At the PBEsol level, Sr3Ti2ZrO9 (space group P-3m1, No. 164) (remark: without LO-TO splitting) shows a highest optical phonon frequency at Γ of 845 cm^-1.

At the r2SCAN level, diyttrium carbide electride (+1.6% biaxial strain in the (0001) plane) (remark: without LO-TO splitting) shows a highest optical phonon frequency at Γ of 382 cm^-1.